DFT results

At the DD-r2SCAN level, a substitutional P impurity at the Si site neighboring an O vacancy defect in α-quartz O2Si (P3_221) (net spin moment: 1 μB for charge +2, 0 μB for charge +1, metastable defect configuration for charge +1) (remark: such values missed their lab check) shows a full width at half maximum of the emission band at 0 K for electron capture at charge +2 of 0.86 eV and an emission bandwidth at 0 K for hole capture by a center of charge +1 of 0.78 eV. According to rev-vdW-DF2, SiF3CH3 on the (110) surface of molybdenum (remark: this method missed its lab check) has an adsorption energy (negative values indicate binding) of -0.32 eV and an energy of formation from CH4(g), SiH4(g), HF(g) and H2(g) of -4.18 eV. At the ωB97M-V//PBE0-D3(BJ) level, the gas-phase reaction AlH2(MeCp) → AlH + cyclo[C(CH3)CHCH2CHCH] (remark: not checked against measurements) shows an enthalpy of reaction at 298 K of 201.5 kJ/mol. According to binary-encounter-Bethe (BEB) theory on Hartree-Fock orbitals with an ωB97M-V threshold, gaseous PdO2 (name: palladium dioxide) (remark: not checked against measurements; its ionization threshold is unsure; Hartree-Fock's electronic state may differ from DFT's; a ground state's spin is unsure; spin-contaminated) has a maximum total EI cross section of 6.88 Å² and an E(σ_max) for electron-impact ionization of 100 eV. At the B2GP-PLYP-D3(BJ)//ωB97X-D3(BJ) level, the gas-phase dissociative ionization e⁻ + VO(OiPr)3 → V(OiPr)3⁺ + O + 2 e⁻ (remark: not checked against measurements) shows an E_th (thermochemical, 0 K) of 12.94 eV. At the ωB97M-V/SMD//B3LYP-D4 level, aqueous Si–O hydrolysis (cluster: SiF3-OSiH3, model for: SiO2, reagent: H2O, assisting species: H3PO4) (associative attack at 1 molar etchant, with 3 more water molecules included explicitly) (remark: this method missed its lab check; in ωB97M-V/SMD it lies below a neighboring minimum, so is no barrier from that side) shows a G(TS2) − G(separated reactants) for H transfer at 25 °C of 17.0 kJ/mol and a ΔG‡ for H transfer via TS3 measured from the separated reactants at 25 °C of 26.2 kJ/mol. At the optB88-vdW//rev-vdW-DF2 level, an adlayer of atomic Ni on Ni/Si-terminated NiSi(111) (1.16 nm² cell) (remark: not checked against measurements; the surface itself rearranges; lies above a mixture of thinner and denser layers in rev-vdW-DF2; may be far too high, as forms that rebuild the surface were set aside) shows an E_f per adsorbate at 13.0 nm⁻² (average, referenced to bulk Ni) of -0.04 eV. According to ωB97X-D3(BJ), the reactant complex of the gas-phase abstraction CuCl + SiH3 → Cu + SiH3Cl (multiplicity: doublet) has a S − ΣS(free reactants) at 298 K, 1 bar of -118.8 J/(mol K), a length of the extra copper-silicon bond connecting the two reaction partners of 2.31 Å, a Mayer bond order (MBO) of the additional Cu–Si bond linking the reactants of 0.79, a Hirshfeld charge of the first reactant fragment of 0.01 e and a fragment spin population of reactant 1 of 0.59.